DFT results

Ru2Al3 (space group I4/mmm), randomly placed Ru atoms on Al sites, 3.0 per 100 lattice sites, or 5% of the Al sites, atoms at rest, averaged over directions by LDA + Kubo-Greenwood on PBEsol geometries (remark: not checked against measurements; over 15% unsure, as the sampled cells differ; run without spin, though such a defect may be magnetic) => residual electrical resistivity 116 μΩ-cm, ρ_res/c (c = defect concentration) 39 μΩ cm per % of sites
Al1 Ir1 (space group Pm-3m), randomly placed interstitial H atoms, N_defects/N_sites = 2.8/100, static ions, directional average by LDA + Kubo-Greenwood on PBEsol geometries (remark: not checked against measurements; over 15% unsure, as the sampled cells differ; the extrapolation to zero broadening is over 20% unsure; spin-orbit coupling, which is left out, would probably raise it) => residual electrical resistivity 20.1 μΩ-cm, ρ_res/c (c = defect concentration) 7.1 μΩ cm per % of sites
Si2 V1 (space group P6_222), randomly placed Si atoms on V sites, mean over directions with stationary atoms, defect-to-lattice-site ratio 5.8:100, or 17% of the vanadium positions by LDA + Kubo-Greenwood on PBEsol geometries (remark: not checked against measurements; the host has few or slow carriers, so it may be off severalfold) => residual electrical resistivity 180 μΩ-cm, ρ_res/c (c = defect concentration) 31 μΩ cm per % of sites
N1 W2 (space group I4_1/amd), randomly placed O atoms on N sites, mean over directions with stationary atoms, defect-to-lattice-site ratio 6.2:100, or 19% of the nitrogen positions by PBEsol + Kubo-Greenwood (remark: not checked against measurements) => residual electrical resistivity 34.9 μΩ-cm, ρ_res/c (c = defect concentration) 5.6 μΩ cm per % of sites
N1 Ti1 (space group Fm-3m), randomly placed O atoms on N sites, mean over directions with stationary atoms, defect-to-lattice-site ratio 5.8:100, or 12% of the nitrogen positions by r²SCAN + Kubo-Greenwood on PBEsol geometries (remark: not checked against measurements) => residual electrical resistivity 24.2 μΩ-cm, ρ_res/c (c = defect concentration) 4.2 μΩ cm per % of sites
Ti54B36N10 in the amorphous state, rapidly cooled from the melt, vibrations excluded by r²SCAN + Kubo-Greenwood on PBEsol geometries (remark: this method missed its lab check on glasses; some light atoms bonded to each other; a learned potential made the glass) => residual electrical resistivity 218 μΩ-cm
Zr2Si in the amorphous state, rapidly cooled from the melt, vibrations excluded by PBEsol + Kubo-Greenwood (remark: the same calculation in r2SCAN missed its lab check on glasses; a learned potential made the glass) => residual electrical resistivity 178 μΩ-cm
Al3 Ti1 (space group I4/mmm), randomly placed Al atoms on Ti sites, D0_22 phase, defects on 48% of Ti sites, or 12.0 per 100 total sites, no lattice vibrations, isotropic average by r²SCAN + Kubo-Greenwood on PBEsol geometries (remark: not checked against measurements; a cell changed shape, which a film might not allow) => residual electrical resistivity 80.1 μΩ-cm, ρ_res/c (c = defect concentration) 6.7 μΩ cm per % of sites
Ru45Ta30C25 in the amorphous state, rapidly cooled from the melt, vibrations excluded by LDA + Kubo-Greenwood on PBEsol geometries (remark: the same calculation in r2SCAN missed its lab check on glasses; a learned potential made the glass) => residual electrical resistivity 173 μΩ-cm
Cr3 Si1 (space group Pm-3n), randomly placed Si atoms on Cr sites, mean over directions with stationary atoms, defect-to-lattice-site ratio 6.2:100, or 8% of the chromium positions by r²SCAN + Kubo-Greenwood on PBEsol geometries (remark: not checked against measurements) => residual electrical resistivity 72.7 μΩ-cm, ρ_res/c (c = defect concentration) 12 μΩ cm per % of sites
Rh2 Si1 (space group Pnma), randomly placed Si vacancies, mean over directions with stationary atoms, defect-to-lattice-site ratio 6.2:100, or 19% of the silicon positions by r²SCAN + Kubo-Greenwood on PBEsol geometries (remark: not checked against measurements; may be somewhat high, as the method gives the perfect crystal a resistivity too; the perfect host distorts too) => residual electrical resistivity 85.9 μΩ-cm, ρ_res/c (c = defect concentration) 14 μΩ cm per % of sites
Ni1 Si2 (space group Fm-3m), randomly placed B atoms on Si sites, mean over directions with stationary atoms, defect-to-lattice-site ratio 2.9:100, or 4% of the silicon positions by LDA + Kubo-Greenwood on PBEsol geometries (remark: not checked against measurements; over 15% unsure, as the sampled cells differ; the extrapolation to zero broadening is over 20% unsure; may be somewhat high, as the method gives the perfect crystal a resistivity too) => residual electrical resistivity 4.7 μΩ-cm, ρ_res/c (c = defect concentration) 1.6 μΩ cm per % of sites
HfSi (space group Pnma), randomly placed Hf vacancies, 6.2 per 100 lattice sites, or 12% of the Hf sites, atoms at rest, averaged over directions by LDA + Kubo-Greenwood on PBEsol geometries (remark: not checked against measurements; spin-orbit coupling, which is left out, would probably raise it) => residual electrical resistivity 182 μΩ-cm, ρ_res/c (c = defect concentration) 29 μΩ cm per % of sites
Al1 Ti1 (space group P4/mmm), randomly placed Ti vacancies, mean over directions with stationary atoms, defect-to-lattice-site ratio 11.8:100, or 24% of the titanium positions by r²SCAN + Kubo-Greenwood on PBEsol geometries (remark: not checked against measurements; the lattice partly rebuilt itself on relaxing; a cell changed shape, which a film might not allow; not fully relaxed) => residual electrical resistivity 208 μΩ-cm, ρ_res/c (c = defect concentration) 18 μΩ cm per % of sites
Ru (space group P6_3/mmc), randomly placed interstitial N atoms, N_defects/N_sites = 3.1/100, static ions, directional average by LDA + Kubo-Greenwood on PBEsol geometries (remark: not checked against measurements) => residual electrical resistivity 14.0 μΩ-cm, ρ_res/c (c = defect concentration) 4.5 μΩ cm per % of sites
Al1 Mo3 (space group Pm-3n), randomly placed Al atoms on Mo sites, mean over directions with stationary atoms, defect-to-lattice-site ratio 3.1:100, or 4% of the molybdenum positions by r²SCAN + Kubo-Greenwood on PBEsol geometries (remark: not checked against measurements) => residual electrical resistivity 104 μΩ-cm, ρ_res/c (c = defect concentration) 33 μΩ cm per % of sites
Hf1 N1 (space group Fm-3m), randomly placed Cl atoms on N sites, mean over directions with stationary atoms, defect-to-lattice-site ratio 5.8:100, or 12% of the nitrogen positions by r²SCAN + Kubo-Greenwood on PBEsol geometries (remark: not checked against measurements) => residual electrical resistivity 35.1 μΩ-cm, ρ_res/c (c = defect concentration) 6.1 μΩ cm per % of sites
amorphous Ru65P35, melt-quenched, atoms at rest by r²SCAN + Kubo-Greenwood on PBEsol geometries (remark: this method missed its lab check on glasses; a learned potential made the glass) => residual electrical resistivity 213 μΩ-cm
WC (space group P-6m2), randomly placed C vacancies, 11.8 per 100 lattice sites, or 24% of the C sites, atoms at rest, averaged over directions by LDA + Kubo-Greenwood on PBEsol geometries (remark: not checked against measurements) => residual electrical resistivity 161 μΩ-cm, ρ_res/c (c = defect concentration) 14 μΩ cm per % of sites
Al1 Sc1 (space group Pm-3m), randomly placed Al vacancies, mean over directions with stationary atoms, defect-to-lattice-site ratio 6.1:100, or 12% of the aluminum positions by PBEsol + Kubo-Greenwood (remark: not checked against measurements) => residual electrical resistivity 119 μΩ-cm, ρ_res/c (c = defect concentration) 19 μΩ cm per % of sites
Al1 Au1 (space group P2_1/m), randomly placed Au atoms on Al sites, mean over directions with stationary atoms, defect-to-lattice-site ratio 6.0:100, or 12% of the aluminum positions by PBEsol + Kubo-Greenwood (remark: not checked against measurements; the perfect host distorts too; a cell changed shape, which a film might not allow) => residual electrical resistivity 26.7 μΩ-cm, ρ_res/c (c = defect concentration) 4.5 μΩ cm per % of sites
Al1 Os1 (space group Pm-3m), randomly placed Os atoms on Al sites, mean over directions with stationary atoms, defect-to-lattice-site ratio 6.1:100, or 12% of the aluminum positions by r²SCAN + Kubo-Greenwood on PBEsol geometries (remark: not checked against measurements; run without spin, though such a defect may be magnetic; spin-orbit coupling, which is left out, would probably raise it) => residual electrical resistivity 53.5 μΩ-cm, ρ_res/c (c = defect concentration) 8.7 μΩ cm per % of sites
Cu (space group Fm-3m), randomly placed Al atoms on Cu sites, N_defects/N_sites = 5.8/100, static ions, directional average by PBEsol + Kubo-Greenwood (remark: not checked against measurements) => residual electrical resistivity 4.8 μΩ-cm, ρ_res/c (c = defect concentration) 0.83 μΩ cm per % of sites
Co (space group P6_3/mmc), randomly placed interstitial C atoms, 6.2 defects per 100 lattice sites, initialized ferromagnetically, no phonons, orientationally averaged, Mott two-current model without spin mixing by LDA + Kubo-Greenwood on PBEsol geometries (remark: not checked against measurements; spin mixing could raise it; functionals differ widely on it) => residual electrical resistivity 26.8 μΩ-cm, ρ_res/c (c = defect concentration) 4.3 μΩ cm per % of sites
N1 Ta2 (space group P-3m1), randomly placed Al atoms on Ta sites, mean over directions with stationary atoms, defect-to-lattice-site ratio 3.0:100, or 5% of the tantalum positions by r²SCAN + Kubo-Greenwood on PBEsol geometries (remark: not checked against measurements) => residual electrical resistivity 26.5 μΩ-cm, ρ_res/c (c = defect concentration) 8.7 μΩ cm per % of sites
Ni1 Si1 (space group Pnma), randomly placed Ni atoms on Si sites, mean over directions with stationary atoms, defect-to-lattice-site ratio 12.0:100, or 24% of the silicon positions by r²SCAN + Kubo-Greenwood on PBEsol geometries (remark: not checked against measurements; the lattice partly rebuilt itself on relaxing; a cell changed shape, which a film might not allow) => residual electrical resistivity 84.5 μΩ-cm, ρ_res/c (c = defect concentration) 7.1 μΩ cm per % of sites
TiSi2 (space group Cmcm), randomly placed Ti vacancies, 3.0 per 100 lattice sites, or 9% of the Ti sites, atoms at rest, averaged over directions by r²SCAN + Kubo-Greenwood on PBEsol geometries (remark: not checked against measurements) => residual electrical resistivity 147 μΩ-cm, ρ_res/c (c = defect concentration) 49 μΩ cm per % of sites
Rh65C35 in the amorphous state, rapidly cooled from the melt, vibrations excluded by LDA + Kubo-Greenwood on PBEsol geometries (remark: the same calculation in r2SCAN missed its lab check on glasses; some light atoms bonded to each other; a learned potential made the glass) => residual electrical resistivity 137 μΩ-cm
N1 Ta1 (space group Fm-3m), randomly placed N vacancies, mean over directions with stationary atoms, defect-to-lattice-site ratio 2.9:100, or 6% of the nitrogen positions by PBEsol + Kubo-Greenwood (remark: not checked against measurements; may be somewhat high, as the method gives the perfect crystal a resistivity too; the perfect host distorts too; part may come from the host's own distortion) => residual electrical resistivity 57.3 μΩ-cm, ρ_res/c (c = defect concentration) 20 μΩ cm per % of sites
Al (space group Fm-3m), randomly placed interstitial B atoms, N_defects/N_sites = 12.0/100, static ions, directional average by LDA + Kubo-Greenwood on PBEsol geometries (remark: not checked against measurements) => residual electrical resistivity 26.6 μΩ-cm, ρ_res/c (c = defect concentration) 2.2 μΩ cm per % of sites
Al3Sc (space group Pm-3m), randomly placed interstitial O atoms, 2.9 per 100 lattice sites, atoms at rest, averaged over directions by r²SCAN + Kubo-Greenwood on PBEsol geometries (remark: not checked against measurements) => residual electrical resistivity 42.8 μΩ-cm, ρ_res/c (c = defect concentration) 15 μΩ cm per % of sites
Mo5Si3 (space group I4/mcm), antisite disorder, long-range order parameter 0.76, where 1 is ordered and 0 random, atoms at rest, averaged over directions by LDA + Kubo-Greenwood on PBEsol geometries (remark: not checked against measurements; may be somewhat high, as the method gives the perfect crystal a resistivity too) => residual electrical resistivity 134 μΩ-cm